DFT results

Calculations on Li2SiGeO5 [Cc] with SevenNet-0+D3(BJ) (machine-learned potential) yield a transverse wave speed cT in a polycrystalline solid of 3.544 km s⁻¹ and an elastic-constant Debye temperature TD of 513.1 K.
With DFT (r2SCAN), we obtain for the (10-10) surface of ordered Sn0.5Ge0.5 [No. 186] (3.7 Å film, hydrogen-capped) a computed band gap of 1.57 eV.
Calculations on PbSi5C6 [No. 156] with rSCAN yield a computed widest band gap in the vicinity of the Fermi level of 0.551 eV and a computed energy gap between occupied and unoccupied states of 0.551 eV.
Calculations on the (11-20) surface of Ga2NAs [P3m1] (3.6 Å film) with DFT-PBEsol yield a surface energy γ of 0.15 J/m2.
Calculations on NbSi5C6 [No. 156] with DFT-PBE yield an average DOS within approximately ±0.4 eV of the Fermi level of 0.199 states/eV per atom.
Calculations on a neutral nitrogen interstitial defect (N_i) in L12 Pt3Sc [No. 221] (32-atom cell, Pt-rich) with DFT (r2SCAN) (remark: doubtful: it includes the strain energy of another functional's geometry) yield a formation energy E_f of 1.90 eV.
With DFT (LDA), we obtain for tin-site manganese (Mn_Sn) in SnGe5 [No. 156] (1 in 4) a total magnetization of the cell of 3.148 μB and a largest single-site spin moment (m_max) of 2.852 μB.
With DFT (r2SCAN), we obtain for Hf4CN3 [Cmmm] an a of 6.426 angstrom, a length of lattice vector b of 9.082 angstrom and a cell parameter along the c axis of 3.214 angstrom.